[ωB97M-V//r2SCAN+rVV10] aminated monoclinic HfO2(001), with 3.8 bridging NH2 and 3.8 bridging OH per nm², reaction N-H* + Ru(EtCp)2 → N-Ru(EtCp)* + EtCpH (Ru(EtCp)2 = bis(ethylcyclopentadienyl)ruthenium), 1.06 nm² cell (remark: not checked against measurements; the slab has a lower form): adsorbed-product state energy with respect to the isolated reactants = 0.93 eV, ΔE, separated reactants → separated products = 1.81 eV, product desorption energy = 0.88 eV